Computed values

r2SCAN+rVV10 run on initially bare NbN(100), after replacing 1.3 N per nm² by 3 Cl each, 0.78 nm² cell (remark: from a provisional projection) finished: mean ICOHP of the intact back bonds to N before the modification (surface Nb bonded to 1 Cl of the added atoms) = -3.77 eV, mean ICOHP of the intact back bonds to N after the modification (surface Nb bonded to 1 Cl of the added atoms) = -3.62 eV
r2SCAN+rVV10 run on O-covered ZrN(100) at a coverage of 9.5 O atoms/nm², starting from the clean surface, 0.84 nm² cell (remark: a rebuilt layer, which a real surface needn't reach; from a provisional projection; the slab may be too thin) finished: mean ICOHP of the intact back bonds to N before the modification (surface Zr bonded to 3 O of the added atoms) = -3.58 eV, mean ICOHP of the intact back bonds to N after the modification (surface Zr bonded to 3 O of the added atoms) = -3.97 eV
r2SCAN+rVV10 run on β-Si3N4(0001) (6.0 OH/nm², 6.0 NH/nm²) after uptake of 5.3 HCl/nm², 1.50 nm² cell (remark: a rebuilt layer, which a real surface needn't reach; from a provisional projection; the starting surface has a lower form) finished: mean ICOHP of the intact back bonds to N before the modification (surface Si bonded to 1 Cl of the added atoms) = -8.11 eV, mean ICOHP of the intact back bonds to N after the modification (surface Si bonded to 1 Cl of the added atoms) = -8.16 eV
r2SCAN+rVV10 run on S-covered TiN(100) at a coverage of 11.2 S atoms/nm², starting from the clean surface, 0.71 nm² cell (remark: a rebuilt layer, which a real surface needn't reach; from a provisional projection) finished: mean ICOHP of the intact back bonds to N before the modification (surface Ti bonded to 3 S of the added atoms) = -3.39 eV, mean ICOHP of the intact back bonds to N after the modification (surface Ti bonded to 3 S of the added atoms) = -3.60 eV
r2SCAN+rVV10 run on (0001)-oriented GaN with NH2 (θ = 0.75) and NH3 (θ = 0.25) on separate top Ga atoms, after Cl-for-NH2 substitution at an areal density of 2.9 × 10¹⁴ cm⁻², 1.05 nm² cell (remark: from a provisional projection; the polar slab has an unscreened field) finished: mean ICOHP of the intact back bonds to N before the modification (surface Ga bonded to 1 Cl of the added atoms) = -5.64 eV, mean ICOHP of the intact back bonds to N after the modification (surface Ga bonded to 1 Cl of the added atoms) = -5.84 eV